Calculated properties

We ran LDA on r2SCAN+rVV10 geometries on a parallel-plate capacitor of wurtzite-type AlN(0001) with both Pt(111) plates grounded (8 cation planes thick, fcc Pt strained to fit the film, abrupt single-domain model, with 1/3 H added for each outermost cation at its top interface, polarized toward the top interface) (remark: not checked against measurements; an electrode reconstructed; an electrode reconstructed in the reference capacitor; includes any change in the interface's reconstruction) and found that its energy change from the stoichiometric interface, relative to H2 at 0 K, uncorrected is -0.12 eV per H added.